formula  symmetry  system  theory  remark  m_e* [m_e]
Na2H6SnS6  -  sheet  PBEsol+D3(BJ)  -  0.98
In2AlBZrO6  R3m, no. 160  -  GGA-PBE  doubtful  0.83